* the reaction CH3CHCH2* → CH2CHCH2* + H* on Pt(111): optB88-vdW//rev-vdW-DF2 (remark: not checked against measurements) energy of reaction with all species adsorbed separately -0.04 eV
* SiO2 (amorphous, 4.1 surface OH per nm²), C atom (in a molecule with no bond to the surface; bonded to O and Co; one of 6 alike) of intact adsorbed dicobalt hexacarbonyl tert-butylacetylene, surface coverage 0.69 nm⁻²: PBEsol ΔSCF on r²SCAN+rVV10 geometries (remark: not checked against measurements; one small patch, and a learned potential made the glass; the surface is metastable, as it has a lower form; less sure, as electrons probably drifted into a level that the hole pulls down) core-level C 1s binding-energy shift (relative to C bonded to O and Co in gaseous CCTBA, a mean over 6 such atoms) -0.59 eV
* clean InP(110) slab, surface In atom (bonded to 3 P, and to Cl of the adsorbate; 0.3 Å below the adsorbate-free surface's top heavy atom) beside the adsorbed product of the step TiCl4 → TiCl3* + Cl*, surface coverage 0.68 nm⁻²: HSE06 ΔSCF on r²SCAN+rVV10 geometries (remark: its lab check passed, but had no case like this; the product may have lower forms) indium 3d5/2 core-electron binding energy shift (ΔCEBE) from the same level in the substrate 0.09 eV
* ZnTe (space group F-43m) doped with 2.8×10²⁰ cm⁻³ Al occupying 1.56% of the Zn sublattice, ordered array of neutral impurities with -43m local symmetry, at the pure host's r2SCAN+rVV10 lattice parameters: DFT-r2SCAN (remark: not checked against measurements) mean Al nearest-neighbour bond length 2.643 Å, Al offset from the regular lattice position 0.00 Å, average first-nearest-neighbor (1NN) distance at the host site prior to substitution 2.633 Å
* SnF4(s) in I4/mmm, etch reaction SnF4(s) + 3 Hacnac(g) → SnF(acnac)3(g) + 3 HF(g) (acnac = 4-iminopent-2-en-2-olate): rev-vdW-DF2//r²SCAN+rVV10 (remark: only r2SCAN+rVV10 has a lab check's verdict) energy change of the overall reaction per etched atom 1.46 eV
* gaseous SbMe(OiPr), name: isopropoxo(methyl)antimony: ωB97M-V//ωB97X-D3(BJ) (remark: not checked against measurements) adiabatic ionisation potential (AIP) 7.04 eV
* amorphous SiO2 on an amorphous InGaZnO4 substrate, C on O's site with added H (charge +7; 4.5 Å into the amorphous InGaZnO4 from the interface; nearest its centre are O at 1.2 Å, C at 1.8 Å and H at 1.8 Å) in a stack: PBEsol on HSE06 geometries (remark: atoms' shifts narrowly missed their lab check; one small model of the interface; includes a wider rearrangement of the stack; an unsure alignment; atoms move off their sites) defect-induced O 1s BE shift in the initial-state approximation (one atom, 4.3 Å from the defect center) 0.79 eV, initial-state contribution to the defect-induced O 1s binding-energy shift ΔE_B of an individual atom 4.4 Å from the defect center (algebraically lower of 2 distinct shifts at that distance) -0.32 eV, change in O 1s binding energy on introducing the defect (initial-state model, single atom, higher in value of 2 kinds of site 4.4 Å from the defect centre) 1.22 eV, defect-induced Ga 2p BE shift in the initial-state approximation (one atom, 4.6 Å from the defect center) 0.73 eV, defect-induced O 1s BE shift in the initial-state approximation (one atom, 4.7 Å from the defect center) 1.37 eV
* AlP (space group F-43m) doped with 3.8×10²⁰ cm⁻³ Zn occupying 1.56% of the Al sublattice, neutral dopants arranged periodically, fixed undoped r2SCAN cell, without spin-orbit interaction: DFT-r2SCAN (remark: not checked against measurements) band velocity at the Fermi surface normalized to the undoped band's (corrected for the dopant array's band folding) 0.89, spectral weight retained by the unfolded band at E_F 76 %, proportion of the band's wavefunction weight on Zn sites at E = E_F 4.2 %, contribution of the replaced host atom to the band at the Fermi surface before doping 0.2 %
* β-Si3N4, Si–Si complex (Si_N–Si_N), lowest-energy configuration for each charge state: DFT-HSE06 (remark: not checked against measurements) lowest eigenvalue of the elastic dipole tensor in charge state 0 (positive for lattice expansion) 23.7 eV, intermediate principal elastic dipole component, charge 0 (sign convention: positive = expansive) 63.8 eV, elastic dipole tensor, max. principal value (q = 0, > 0 for expansion) 63.8 eV
* uncovered (0001) face of ruthenium, band of the antisymmetric N-C stretch of CH3 bonded to N (mixed with the rock of CH3 bonded to N; the higher in wavenumber of 2 such; 4 modes per cell) at the reacting site after the step Ta(NMe2)5 → Ta(NMe2)4* + NMe2*, 1.0 nm² surface cell: rev-vdW-DF2 (remark: the product may have lower forms) average length of the bonds undergoing the stretching vibration 1.459 Å
* tetragonal (P42/nmc) Hf0.5Zr0.5O2 co-doped with 3.12 at.% Sr and 6.25 at.% Ta (cation basis), σ = 0, single SQS configuration, Zr15Hf14Ta2SrO64: r²SCAN+rVV10 (remark: not checked against measurements; the tetragonal cell is distorted, and is tetragonal only on average) ε_∞ (mean) 4.95
* NiAl in Pm-3m, Mn_Al–O_Ni pair with O off-center, CsCl structure, supercell of 108 lattice sites, interatomic distance 3.24 Å, site-to-site distance 2.48 Å, 1 shared host neighbour(s), O bonded to 4 Al and 1 Ni: DFT-r2SCAN relaxation volume change ΔV_rel on pairing 0.0 Å3, max. displacement of a matrix atom 0.29 Å, Mn Bader charge 0.57 e, shortest Mn-Ni interatomic distance 2.50 Å, displacement of Mn from the ideal lattice site 0.06 Å, O Bader charge -1.71 e
* a regular Hf-O bond near the interface of HfO2/nitrided SiO2 on Si(001), 1.1 Å into the amorphous SiO2 from interface 2, the first interface of SiO2 with HfO2, total charge 0, reaction: Hf-O + HF → Hf-F + H-O: DFT-HSE06 (remark: one path at one site in one model; a doubtful saddle; may include a change elsewhere in the stack; no saddle lies above both ends; not checked against measurements) TS energy referenced to the separated reactants, neutral site and gas-phase HF 1.60 eV
* a-InGaO (In:Ga = 2:1), O atom (bonded to 2 In and 1 Ga; 3.37 Å from the defect) at an O vacancy (charge +2; the missing O was bonded to 2 In and 2 Ga; nearest metals In at 1.8 Å, Ga at 2.1 Å, In at 2.2 Å, Ga at 2.6 Å and Ga at 3.4 Å): HSE06 on r²SCAN geometries (remark: such values missed their lab check; a learned potential made the glass; includes a lasting rearrangement of the glass) C_Q(¹⁷O) -3.62 MHz
* diamond (Fd-3m) with Al_C defects at a concentration of 1.4×10²¹ cm⁻³ (site fraction 0.781%), neutral dopants arranged periodically, fixed undoped r2SCAN cell, without spin-orbit interaction: TASK on r²SCAN geometries (remark: not checked against measurements; its carriers are neither clearly free nor bound; the valence band edge is ill-defined) calculated mean in-gap impurity-band position ⟨E_IB⟩ − E_VBM (majority spin) 0.16 eV, calculated low-energy edge of the spin-majority impurity band (IB) in the forbidden gap, measured from the VB top 0.00 eV, calculated in-gap IB maximum, E_max − E_v (majority spin) 0.41 eV, degree of filling of the spin-majority impurity band in the forbidden gap 72 %, in-gap IB weight on Al (majority spin, ↑) 10 %, weight of the majority-spin in-gap impurity band on the neighbors of Al 27 %
* atomic F adsorbed on Al/Cu-terminated θ-CuAl2(101): rev-vdW-DF2 (remark: this method missed its lab check) energy of adsorption (negative = exothermic) -5.44 eV, formation energy ΔE_f with respect to gaseous HF and H2 -1.55 eV
* WS2, recoiling W atom, 2H polytype, bonded to 6 S, 150-atom cell at 0 K, at r2SCAN+rVV10's lattice, kicked about 3° off [-1010], 38° from pointing at a bonded neighbour, on a line that passes 1.5 Å from the S atom 1.9 Å ahead, one trajectory after a recoil of 32.6 eV: r²SCAN molecular dynamics (remark: may be off, as a trajectory didn't conserve energy well) PE at 8.88 fs, referenced to the perfect lattice 3.71 eV, PE at 13.05 fs, referenced to the perfect lattice 6.98 eV, PE at 20.08 fs, referenced to the perfect lattice 10.00 eV, PE at 29.52 fs, referenced to the perfect lattice 14.42 eV, PE at 41.28 fs, referenced to the perfect lattice 19.94 eV, PE at 66.12 fs, referenced to the perfect lattice 23.06 eV
* GaN, Al–vacancy complex (Al_Ga–V_Ga), charge -2, C1 symmetry, local vibrational mode: the 2nd highest of 5 found about its light atoms, mostly of atoms other than the defect's Al: DFT-r2SCAN (remark: may lie within the host's longitudinal optical band) modal KE fraction (N neighbour, 1.80 Å from defect Al) 0.40, fraction of the mode's kinetic energy on a nearby N atom (larger contribution of 2 such atoms) 0.20, fraction of the mode's kinetic energy on a nearby N atom (smaller contribution of 2 such atoms) 0.15
* a-InZnO (In:Zn = 2:1), O atom (neighbours In at 2.08 Å (which has 4 O), In at 2.22 Å (6 O), In at 2.25 Å (6 O), In at 2.31 Å (5 O)), non-defective cell, melt-quench realization 8, spectrum broadened by 1 eV, photon energies calibrated using the experimental ZnO peak: r²SCAN with a full core hole (remark: such values missed their lab check; a learned potential made the glass) O K-edge absorption threshold (taken at a cross-section of 0.25 Mb) 531.48 eV, absorption-weighted mean photon energy ⟨E⟩ at the O K edge from 528 to 548 eV 538.35 eV, energy position of peak 1 of 3 in the O K-edge X-ray absorption near-edge structure 533.7 eV, O K-edge absorption peak energy (2nd of 3 peaks) 537.9 eV, O K-edge photoabsorption peak location (no. 3 of 3) 546.5 eV
* cluster of 2 rhenium atoms on a bare (10-10)-oriented wurtzite ZnO substrate, prior to any reaction with the substrate: HSE06+D3(BJ)//r²SCAN+rVV10 (remark: the same calculation in r2SCAN+rVV10 missed its lab check; rests on an intact structure that is metastable against reacting with the surface) total energy difference, heaped or upright configuration minus flat-lying configuration 1.05 eV
* CH4 adsorbed at the bare (100) facet of NiO, molecular adsorption, coverage 0.73 nm⁻²: r²SCAN+rVV10 (remark: no Hubbard U) total Bader charge summed over the adsorbate atoms, net of nuclear charge 0.00 e, ΔE_vac on adsorption -0.11 eV, adsorbate magnetic moment, Hirshfeld spin analysis, magnitude 0.01 μB
* the aqueous cleavage of the Si-Ge bond of SiH(GeH3)(OH)-GeH3 (a cluster model of SiGe) by NH2O⁻, 3 further explicit waters, etchant at 1 mol/L, associative path: PBE0-D3(BJ)/SMD//B3LYP-D4 (remark: this method missed its lab check) Gibbs energy ΔG of the post-reactive complex relative to the reactants at infinite separation (25 °C) -71.7 kJ mol⁻¹
* unpassivated Co(0001) surface, reaction F* + H* → HF (ligand's removal by adsorbed hydrogen; following HF → F* + H*), 0.84 nm² supercell: transition-state theory on r²SCAN+rVV10 (remark: not checked against measurements) log10 k (k in s⁻¹) at 100 °C -9.0, log10 k (k in s⁻¹) at 200 °C -4.1, log10 k (k in s⁻¹) at 300 °C -0.9, log10 k (k in s⁻¹) at 400 °C 1.4
* Pca2₁ HfO2 with Sr on 6.25% and W on 6.25% of the cation sites, fully relaxed at zero stress, one Hf28Sr2W2O64 special quasirandom structure, uniform switching path that exchanges the polar and spacer layers: r²SCAN+rVV10 average displacement of the anions with respect to the cations 0.564 Å, Z* of an anion averaged over its travel -1.96 e